DFT results

[HSE06 on r2SCAN geometries] InGaZnO4 quenched into the amorphous state at 3 K ps⁻¹, Ga atom (bonded to 4 O; 2.33 Å from the defect) at interstitial H (charge -1; as a hydroxyl; nearest metals Zn at 2.3 Å, Ga at 2.3 Å, In at 2.5 Å, Ga at 2.8 Å and In at 2.8 Å) (remark: such values missed their lab check; a learned potential made the glass; it may ionize in a larger cell; metals trap two of the electrons, and in HSE06 such forms are almost never as stable as charge +1; the sign means little, as η is near 1): NQCC C_Q for Ga-71 = 11.9 MHz